Computed values

r2SCAN predicts that AuGa₂ (space group Fm-3m, no. 225) has a mass per unit volume of 9.84 g/cm³, a decomposition energy (negative if stable) of -77 meV per atom, a cohesive energy Ec of 3.24 eV/atom and a total DOS at the Fermi energy of 0.28 per eV per atom.
G₀W₀@r2SCAN gives Zn4TeS3 (space group P-43m) (against: ZnTe) a calculated G₀W₀ gap of 2.64 eV.
r2SCAN predicts that Oᵢ in Nb₁₀C₇ (space group C2/m, no. 12) has an E_bind (single O interstitial) of 3.53 eV, a ΔV on adding one O atom of 0.7 Å³ and a change in the cell's net magnetic moment due to a single oxygen interstitial of 0.00 Bohr magnetons.
r2SCAN+rVV10 predicts that BiIn₂Te₃ (space group Immm, no. 71) has an elongation of the equilibrium morphology of 1.06, a particle flatness (Wulff model) of 1.037, a mean surface energy of the equilibrium morphology of 0.39 J/m², a formation energy of a 5 nm nanoparticle of -0.214 eV/atom and a sphericity (Wulff construction) of 0.95.
r2SCAN gives a (10-11)-oriented AlTi₄N₃ MAX phase surface a surface energy γ of 2.15 J/m².
r2SCAN+U predicts that interstitial C in BaNiO2 (space group Cmcm) has an E_bind (single C interstitial) of -1.95 eV, a ΔV on adding one C atom of 13.7 Å³ and a change in the cell's net magnetic moment due to a single carbon interstitial of 0.00 Bohr magnetons.
r2SCAN predicts that Ag₂HgSiSe₄ (space group Pmn2₁, no. 31) has a mass per unit volume of 6.12 g/cm³, a decomposition energy (negative if stable) of 5 meV per atom and a cohesive energy Ec of 2.95 eV/atom.
r2SCAN predicts that Ce2Ni5B4 (space group C2/m) has a G of 68 GPa and a tensile modulus of 177 GPa.